| Crystal | Symmetry | Theory | Enthalpy of formation [eV/atom] |
|---|---|---|---|
| KSnSb | R-3m | r²SCAN+rVV10 | -0.43 |
| Y2GeTe7 | #65 | r²SCAN+D4 | -0.82 |
| Ca2CeSi5 | #38 | r2SCAN meta-GGA | -0.52 |
| In2AlAsTe3 | #6 | HSE06 hybrid DFT | -0.45 |